Si: silicon with 2 Cu and 1 H added, in charge state −1, structure 2db24b; PBEsol; energy from the start -0.31 eV
SrCd2Br6 [No. 60]; rev-vdW-DF2; density 4.85 g/cm³; energy above competing phases 40 meV/atom
IrPtBe2 [No. 225], (311) surface; GGA-PBE; surface energy 2.69 J/m²
Ta2VB6 [No. 166]; r²SCAN; density 10.01 g/cm³; cohesive energy 7.12 eV/atom; states at Fermi level 0.279 per eV per atom
strontium monouranate [No. 166]; r2SCAN+rVV10; density 7.94 g/cm³; cohesive energy 6.72 eV/atom
Ba2SiSe4 [No. 11]; r²SCAN; theoretical band gap 2.85 eV
Zn MOF-74 with Ni on 2 of six sites and H on its rings; r2SCAN-D4; binding of PH3 90.5 kJ/mol; binding of CO2 49.2 kJ/mol; largest sphere that fits 11.5 Å; largest sphere that passes 11 Å
Na3H(OH)2 [No. 12]; HSE06; theoretical least direct gap 5.73 eV